Simulation summary

Mg₄PdBi (space group C2/c, no. 15), (001)-oriented surface, 7.9 Å thick film
functional: TM
remark: doubtful: it includes the strain energy of another functional's geometry
γ_surf: 1.0 J m⁻²

TaSn (space group P2₁3, no. 198), (001)-oriented surface, 8.1 Å thick film
functional: DFT-PBEsol
γ_surf: 1.6 J m⁻²

MnFeGe (space group Pmmn, no. 59), (010)-oriented surface, 5.7 Å thick film
functional: SevenNet-l3i5 (machine-learned potential)
γ_surf: 1.4 J m⁻²

CuGe₂As₃ (space group Imm2, no. 44), (100)-oriented surface, 5.9 Å thick film
functional: DFT-r2SCAN
γ_surf: 0.7 J m⁻²

FeNb₂O₆ (space group C2/m, no. 12), (001)-oriented surface, 17.9 Å thick film
functional: r2SCAN+rVV10
γ_surf: 1.3 J m⁻²

MgGa₂GeN₄ (space group I-42m, no. 121), (100)-oriented surface, 9.2 Å thick film
functional: PBEsol+D3
remark: doubtful: it includes the strain energy of another functional's geometry
γ_surf: 3.5 J m⁻²

InGaNAs (space group Pmc2₁, no. 26), (110)-oriented surface, 6.6 Å thick film
functional: N12
remark: doubtful: it includes the strain energy of another functional's geometry
γ_surf: 0.5 J m⁻²

CuIn₂Sb₂ (space group P2₁/c, no. 14), (001)-oriented surface, 8.4 Å thick film
functional: rev-vdW-DF2
remark: doubtful: it includes the strain energy of another functional's geometry
γ_surf: 0.5 J m⁻²

Mn2Pt6Ni (space group Fmmm), (001) surface, 17.4 Å film
functional: DFT (LDA)
remark: not the ground state; doubtful: it includes the strain energy of another functional's geometry
γ_surf: 2.6 J m⁻²

Ca₅Zn₄Ge (space group P4/mmm, no. 123), (110)-oriented surface, 7.6 Å thick film
functional: PET-OMat-S (machine-learned potential)
γ_surf: 0.6 J m⁻²

Nb5WMn4 (space group P4/mmm), (110) surface, 8.7 Å film
functional: DFT-PBEsol
γ_surf: 2.8 J m⁻²

CsAuF6 (space group R-3m), (11-20) surface, 12.1 Å film
functional: PET-MAD-S 1.6 (machine-learned potential)
γ_surf: 0.1 J m⁻²

La5Zn4Al (space group P4/mmm), (101) surface, 10.9 Å film
functional: r2SCAN+SOC
γ_surf: 1.1 J m⁻²

MnB (space group Cmcm), (001) surface, 17.6 Å film
functional: DFT-HSE06
remark: doubtful: it includes the strain energy of another functional's geometry
γ_surf: 2.5 J m⁻²

IrAl₃ (space group Pnma, no. 62), (100)-oriented surface, 10.6 Å thick film
functional: DFT-HSE06
remark: doubtful: it includes the strain energy of another functional's geometry
γ_surf: 2.2 J m⁻²

CoPd₂ (space group C2/m, no. 12), (100)-oriented surface, 4.8 Å thick film
functional: DFT-HSE06
remark: doubtful: it includes the strain energy of another functional's geometry
γ_surf: 1.6 J m⁻²

Sc₅ZrRu₆ (space group Immm, no. 71), (001)-oriented surface, 20.2 Å thick film
functional: DFT-HSE06
remark: doubtful: it includes the strain energy of another functional's geometry
γ_surf: 2.1 J m⁻²

ScHfAg (space group Pnma, no. 62), (110)-oriented surface, 8.5 Å thick film
functional: DFT-PBEsol
γ_surf: 1.7 J m⁻²

ScAu₂Zn₂Ga (space group P-3m1, no. 164), (11-20)-oriented surface, 4.5 Å thick film
functional: SevenNet-l3i5 (machine-learned potential)
γ_surf: 0.7 J m⁻²

Sr2LaRh (space group R3m), (11-20) surface, 10.4 Å film
functional: DFT-HSE06
remark: doubtful: it includes the strain energy of another functional's geometry
γ_surf: 0.5 J m⁻²

NaCaP (space group F-43m, no. 216), (110)-oriented surface, 14.2 Å thick film
functional: optB88-vdW
remark: doubtful: it includes the strain energy of another functional's geometry
γ_surf: 0.7 J m⁻²

Ir₅Rh₄ (space group I4/mmm, no. 139), (001)-oriented surface, 5.7 Å thick film
functional: MACE-MPA-0 (machine-learned potential)
γ_surf: 2.7 J m⁻²

LaIrZn (space group P-6m2, no. 187), (11-20)-oriented surface, 10.8 Å thick film
functional: PET-OMat-S (machine-learned potential)
γ_surf: 0.9 J m⁻²

CoPtZn₂ (space group Fm-3m, no. 225), (110)-oriented surface, 4.2 Å thick film
functional: DFT-PBEsol
γ_surf: 1.7 J m⁻²